DFT results

Formula & Symmetry & System & Theory & Remark & Structural energy difference relative to the Pnnm form [meV atom⁻¹] \\
\hline
PtGe2 & #139 & - & AM05 & doubtful: it includes the strain energy of another functional's geometry & 362.1 \\
FeSb2 & #140 & - & PET-OMat-S (machine-learned potential) & not the ground state & 179.2 \\
FeSe2 & #164 & - & revTPSS & not the ground state; doubtful: it includes the strain energy of another functional's geometry & 150.5 \\
InS & #216 & - & PET-OMAD-S (machine-learned potential) & - & 338.3 \\
Al2SiO5 & C2/c & - & PBEsol & - & 48.98 \\
1T-CoTe2 & - & - & LAK & doubtful: it includes the strain energy of another functional's geometry & -61.09 \\
fluorite-type SrCl2 & - & initially fluorite-type & SevenNet-l3i5 (machine-learned potential) & doubtful & -17.09 \\
FeTe2 & P-3m1 & - & SevenNet-0 (machine-learned potential) & not the ground state; doubtful: it includes the strain energy of another functional's geometry & 98.24 \\